First-principles data

Task: estimate the DFT-PBEsol result for the (10-10) surface of Ca2Pd6Ge3 [P-62m] (18.9 Å film).
Answer: DOS within ~0.2 eV of E_F 0.452 states/eV per atom

Task: estimate the DFT-r2SCAN result for WMoGe4 (0 1 0) [Cmmm, orthorhombic] (4.1 Å slab).
Answer: DOS within ~0.2 eV of E_F 1.080 states/eV per atom

Task: estimate the r2SCAN+SOC result for WB2 [R-3m, rhombohedral].
Answer: DOS within ~0.2 eV of E_F 0.109 states/eV per atom

Q: What does DFT-r2SCAN give for a film with its surfaces parallel to the (110) planes of Pd8ZnIn2 (around 12 Å in thickness, indices relative to the ordered structure's axes, outermost In exchanged for Hg)?
A: The DOS within ~0.2 eV of E_F is 0.400 states/eV per atom.